First-principles data

Fe2P-type dimanganese phosphide in P-62m, #189 by r2SCAN → net spin moment 1.37 μB per atom
As2S2.25Se0.75 in P21/c, #14, configurationally random alloy by HSE06 → calculated band gap 2.49 eV
olivine-type Mg2SiSe4, missing magnesium atom, 4c site (0.23, 0.25, 0.49), most favorable growth conditions for this defect by r2SCAN with HSE06 band edges (remark: further charges may be stable) → ΔH_f (E_F = E_VBM + E_g/2) 0.45 eV
ZnGaAlTe4 in I-4, (110) surface, ending in half a plane of GaTe2 over Te, from the bulk band edges by r2SCAN+rVV10 → electron affinity 4.33 eV
Ba5Se4S in Immm, #71, nitrogen atom occupying a sulfur lattice site, growth conditions giving the lowest defect formation energy by r2SCAN+rVV10 with HSE06 band edges → formation energy at the VBM for charge state +3 0.12 eV, formation energy at the VBM for charge state +2 -0.16 eV, formation energy at the VBM for charge state 0 1.59 eV, formation energy at the VBM for charge state -1 3.35 eV
Zn2SnGeP4 in I-4, #82, (1 0 1)-oriented surface, outermost layer a half-occupied layer of P, subsurface Zn, from the bulk band edges by r2SCAN → VBM depth below vacuum 4.90 eV
La6N3SeS2 in C2/m, #12, (0 0 1)-oriented surface, outermost layer Se, subsurface La by r2SCAN → workfunction 3.23 eV
Sc3SeS2 in Immm, #71, (0 0 1)-oriented surface, outermost layer a half-occupied layer of ScSe, subsurface S by r2SCAN → directionally averaged tensile surface stress 1.5 N/m